Crystal; System; Method; Remark; Shortest bond from adsorbate B to surface B [Å]; Minimum adsorbate–surface B–Mo distance [Å]
B(ads) on Mo(321) predosed with B to 16.2 atoms per nm²; cell cross-section 1.11 nm^2; rev-vdW-DF2; the search may have missed a lower arrangement of the layer; 1.62; 2.33